Simulation summary

transition-state theory on ωB97M-V//r2SCAN+rVV10 predicts that the reaction RuCpEt(CO)2 → Ru(C5H5)Et(CO)* + CO (RuCpEt(CO)2 = dicarbonyl(cyclopentadienyl)(ethyl)ruthenium) on hydroxylated m-ZrO<sub>2</sub>(-111) with 4.5 bridging OH/nm² (1.33 nm² cell, gas at 10 Pa) (remark: r2SCAN+rVV10 missed its lab check on sticking probabilities; with estimated vibrations) has a lg(r<sub>net</sub> / s⁻¹) per site, competing pathways excluded, T = 150 °C of -11.8, a lg(r<sub>net</sub> / s⁻¹) per site, competing pathways excluded, T = 250 °C of -9.8, a lg(r<sub>net</sub> / s⁻¹) per site, competing pathways excluded, T = 350 °C of -8.4 and a lg(r<sub>net</sub> / s⁻¹) per site, competing pathways excluded, T = 450 °C of -7.4.